Simulation summary

crystal; space group; system; functional; remark; result
K2AgBi; Cmcm; electrons; HSE06 with spin–orbit coupling; -; "Seebeck coefficient at 300 K and a carrier concentration of 1e+18 cm⁻³ -280 μV/K; Seebeck coefficient at 300 K and a carrier concentration of 1e+19 cm⁻³ -111 μV/K; Seebeck coefficient at 300 K and a carrier concentration of 1e+20 cm⁻³ -50 μV/K"
SrRh2Ga2; Fddd, #70; -; r2SCAN with spin–orbit coupling; The undoped crystal's own electrons and holes change the coefficient by 10 μV/K or more up to 10¹⁹ per cm³ at 300 K, up to 10²⁰ at 600 K and up to 10²¹ at 900 K, and the second set's often at heavier doping and lower temperature too. Those values, of which some even have their sign reversed, hang on the gap, and on giving electrons and holes the same relaxation time. HSE06 gives these bands a gap of 0.05 eV; "carrier concentration n = p in the undoped material at 300 K 6.5e+18 per cm³; carrier concentration n = p in the undoped material at 600 K 5.5e+19 per cm³; carrier concentration n = p in the undoped material at 900 K 1.9e+20 per cm³"
Sr2Ca3Sb4; P21/c, #14; -; r2SCAN+rVV10; without LO-TO splitting; highest phonon wavenumber at q = 0 (without LO–TO splitting) 214 1/cm
Ca4LaO(BO3)3 (lanthanum calcium oxoborate); Cm, #8; -; r2SCAN; -; "ferroelectric switching barrier (upper bound) 157 meV atom⁻¹; upper limit on the depth of the polar energy well 137 meV atom⁻¹; upper limit of the intrinsic coercive field 167 MV/cm; E_nonpolar − E_polar 137 meV atom⁻¹"
half-Heusler titanium nickel stannide; -; -; r2SCAN; -; effective LO phonon energy ħω_LO 36 meV
MgVSiO5; P1, #1; -; r2SCAN+U and HSE06; -; "ε_inf 3.76; ε_ionic 9.94; refractive index 1.94; birefringence Δn 0.142; below-gap reflectance 0.102; electronic polarizability αe 9.42 Å³ per formula unit"
Lu2(CN2)3 (lutetium carbodiimide); R-3c, #167; valence-band holes; r2SCAN with spin–orbit coupling; -; "Seebeck coefficient at 600 K and a carrier concentration of 1e+18 cm⁻³ 795 μV/K; Seebeck coefficient at 600 K and a carrier concentration of 1e+19 cm⁻³ 597 μV/K; Seebeck coefficient at 600 K and a carrier concentration of 1e+20 cm⁻³ 399 μV/K; Seebeck coefficient at 600 K and a carrier concentration of 1e+21 cm⁻³ 203 μV/K"
Zr3O3N2; Cmcm, #63; at 600 K; r2SCAN; -; "frequency ω at which the normalized cumulative κL reaches 50% 71 1/cm; frequency ω at which the normalized cumulative κL reaches 90% 235 1/cm"